| Formula | Space group | System | Method | Remark | Result | experimental value |
|---|---|---|---|---|---|---|
| Ga$_2$NSb | Pmc2$_1$, No. 26 | -2.4% [100] uniaxial strain | PET-OMat-S (machine-learned potential) | without LO-TO splitting | highest optical phonon frequency at Γ 489 1/cm | - |
| epsilon-InSe | P-6m2 | +2.4% uniaxial strain along [0001], other dimensions held | rVV10 | - | strain-induced change in total energy 1.877 meV atom⁻¹; uniaxial tensile stress (negative in compression) 0.747 GPa | - |
| MnIr$_2$Ga | Fm$\bar{3}$m, No. 225 | - | PET-OMat-S (machine-learned potential) | without LO-TO splitting | highest optical phonon frequency at Γ 232 1/cm | - |
| FrPtCl$_5$F | Cm, No. 8 | - | hybrid DFT (HSE06) | - | average DOS within approximately ±0.4 eV of the Fermi level 0.795 states/eV per atom; frequency of the highest optical mode at Γ in the computed cell 523.8 1/cm | - |
| LaLuNi$_6$Cu$_4$ | P6/mmm, No. 191 | - | DFT (r2SCAN) | - | density 9.178 g/cm³; mean nearest-neighbour distance 2.485 Å; a 4.951 Å; lattice constant c 7.844 Å; La–neighbour distance averaged over the 18 closest atoms 3.072 Å; Lu–neighbour distance averaged over the 18 closest atoms 3.045 Å | - |
| YInSTe | R3m, No. 160 | - | DFT (r2SCAN) | without LO-TO splitting | highest optical phonon frequency at Γ 228 1/cm | - |
| Ga8P3As4Sb | Pm | - | GFN1-xTB (tight binding) | - | atomic volume 24.0 A^3/atom | - |
| HfGe$_2$SiO$_8$ | I$\bar{4}$m2, No. 119 | - | rMGGAC | - | computed E$_g$ 2.92 eV | - |
| InGa2AlP4 | R3m | - | GFN1-xTB (tight binding) | - | atomic volume 22.9 A^3/atom | - |
| CsRbCaCl$_4$ | I4mm, No. 107 | biaxially strained by +1.2% in the (001) plane | HSE06+BSE | - | binding energy of the first direct exciton 1.091 eV; excitation energy of the lowest-lying bright excitonic state 5.276 eV; 589 nm refractive index with excitonic contributions included 1.741 | - |
| ScRbO$_2$ | P6$_3$/mmc, No. 194 | - | optB88-vdW | - | E$_{form}$ -2.81 eV atom⁻¹ | - |
| CsRbBr$_2$F$_2$ | I4mm, No. 107 | at a pressure of 3 GPa | DFT (r2SCAN) | - | atomic volume 25.9 A^3/atom | - |
| TiCu$_2$Pt$_2$ | I4/mmm, No. 139 | - | DFT (r2SCAN) | - | atomic volume 14.1 A^3/atom | - |
| CuRhF$_4$ | Cmmm, No. 65 | - | r2SCAN+D3(BJ) | - | atomic volume 12.0 A^3/atom | - |
| CdTlAsSe | R3m | - | WC | - | E$_{form}$ -0.18 eV atom⁻¹ | - |
| WAlO$_4$ | C2/m, No. 12 | biaxially strained by -1% in the (001) plane | hybrid DFT (HSE06) | - | lowest zone-centre optic mode frequency (negative when imaginary) 160.4 1/cm | - |
| Y₂H₂SOSe₂ | No. 6 | - | RS-DDH | - | computed E$_g$ 2.88 eV | - |
| ZrTiSe$_3$Te | P3m1, No. 156 | - | hybrid DFT (HSE06) | - | average DOS within approximately ±0.2 eV of the Fermi level 0.155 states/eV per atom | - |
| LaPtP | P6$_3$/mmc, No. 194 | - | DFT (PBEsol) | - | electron-phonon resistivity at 300 K 49.1 uOhm cm | - |
| gamma′-tetracobalt nitride | - | biaxially strained by +3% in the (111) plane | AM05 | - | atomic volume 10.1 A^3/atom | - |
| CuSn$_2$GaO$_4$ | C2/m, No. 12 | +3% [001] uniaxial strain | hybrid DFT (HSE06) | - | maximum first-shell Ga–neighbour separation r$_{max}$ 2.107 Å; average lateral strain -0.273 % | - |
| MnPt$_5$ | Cmmm, No. 65 | biaxially strained by +2% in the (010) plane | hybrid DFT (HSE06) | - | atomic volume 15.3 A^3/atom | - |
| YScZn$_2$ | Fm$\bar{3}$m, No. 225 | - | DFT (r2SCAN) | - | density 5.338 g/cm³; mean nearest-neighbour distance 2.990 Å; a 6.905 Å; mean bond length between the Zn site and its 8 nearest neighbours 2.990 Å | - |
| β-cristobalite silicon dioxide | I$\bar{4}$2d, No. 122 | under biaxial strain of +4.5% in the (100) plane, other dimensions fixed | OFR2 | - | computed E$_g$ 5.46 eV | unstrained SiO2 (phase not stated): band gap = 9.0 eV (300 K) |